We ran DFT (PBEsol) on neutral silicon on the tin site (Si_Sn) (site 1 of 3) in monoclinic Sn3GeSi2N8 (Pm, no. 6) (vs. pure elements, 28 atoms/cell) and found that its formation energy E_f is -3.16 eV.
When a neutral S-on-W antisite (site 1 of 4) in W4SSe7 (P3m1) (36-atom cell, from the pure elements) is calculated with optB88-vdW (remark: doubtful: it includes the strain energy of another functional's geometry), the formation energy E_f is 4.74 eV.